According to r2SCAN+U and HSE06, VP<sub>2</sub>O<sub>7</sub> (P2<sub>1</sub>) has a highest polar longitudinal optical phonon frequency of 1266 cm⁻¹. According to r2SCAN + SOC, conduction electrons in C<sub>6</sub>H<sub>12</sub>CaO<sub>14</sub>P<sub>2</sub> (P-1) has a S (600 K, doping 1e+18 cm⁻³) of -709 μV/K, a S (600 K, doping 1e+19 cm⁻³) of -511 μV/K, a S (600 K, doping 1e+20 cm⁻³) of -312 μV/K and a S (600 K, doping 1e+21 cm⁻³) of -111 μV/K. At the r2SCAN+U and HSE06 level, ZnMnFe<sub>4</sub>O<sub>8</sub> (F-43m) (remark: signs depend on the cell's orientation) shows a piezoelectric modulus d<sub>14</sub> of 1.5 pC/N. According to r2SCAN, BaGeTeO<sub>6</sub> (P-6c2) (remark: signs depend on the cell's orientation) has an electronic contribution to the electro-optic coefficient r22 of 0.45 pm/V. At the r2SCAN+rVV10 level, Ba<sub>3</sub>Se<sub>2</sub>S (C2/c) (600 K) shows a lattice thermal conductivity κ<sub>L</sub> in the a direction of 2.4 W m⁻¹ K⁻¹, a LTC along the b-axis of 2.3 W m⁻¹ K⁻¹ and a κ<sub>L</sub>,c of 2.5 W m⁻¹ K⁻¹. At the HSE06 + SOC level, p-type carriers in Mg(AsF<sub>6</sub>)<sub>2</sub> (magnesium hexafluoroarsenate) (P-1) (remark: The holes are so heavy that they may hop rather than move in bands, which the calculation assumes) shows a S (900 K, doping 1e+18 cm⁻³) of 946 μV/K, a S (900 K, doping 1e+19 cm⁻³) of 748 μV/K, a S (900 K, doping 1e+20 cm⁻³) of 550 μV/K and a S (900 K, doping 1e+21 cm⁻³) of 351 μV/K. At the PBEsol level, Ni<sub>3</sub>Pt<sub>4</sub>Zn (I4/mmm) shows a room-temperature resistivity of 13 μΩ·cm. At the r2SCAN level, Ba<sub>2</sub>RhO<sub>3</sub>F (P4/nmm) (300 K) shows a median v<sub>g</sub> of heat-carrying phonons along the direction of lowest κ of 1.3 km s⁻¹ and a median relaxation time of heat-carrying phonons along the lowest-κ direction of 11 ps.